Task: estimate the RPBE result for the (11-26)[1-100] symmetric tilt grain boundary in hcp Ti (remark: the same calculation in r2SCAN missed its lab check; a lower structure may exist; may depend on the cell's size).
Answer: grain boundary formation energy 0.693 J m⁻²

Q: What does r2SCAN give for the Σ15 (5-12)[11-2] symmetric tilt grain boundary in fluorite CoSi2 (remark: not checked against measurements; a lower structure may exist)?
A: The GBE is 1.433 J m⁻² and the excess volume divided by interface area, δV is 0.24 Å.

Task: estimate the r2SCAN result for the Σ53 (720)[001] symmetric tilt grain boundary in diamond-cubic Si (remark: not checked against measurements).
Answer: grain boundary formation energy 0.620 J m⁻² and V_exc/A 0.11 Å

Q: What does RPBE give for the Σ3 (110) twist grain boundary in rock-salt ZrN (remark: not checked against measurements)?
A: The grain boundary formation energy is 1.999 J m⁻².